Computed values

aluminum at the [1-10] tilt Σ11 (113) symmetric coincidence-site-lattice grain boundary in FCC Ir, solute at the Ir site with the most free volume, 1 atom per 0.86 nm²; r²SCAN (remark: this method missed its lab check); segregation energy from a substitutional site in bulk Ir (negative if bound) 0.01 eV